Calculated properties

Compound & Space group & Functional & Incompressibility [GPa] & measured \\
\hline
gamma′-Ni3Al & Pm-3m & r2SCAN & 203 & bulk modulus = 170 GPa \\
Al4 C5 Zr2 & R-3m & r2SCAN & 193 & - \\
Al1 O1 Zr3 & Pm-3m & r2SCAN & 142 & - \\
MnFe4CoRh2 & P4mm & r2SCAN & 187 & - \\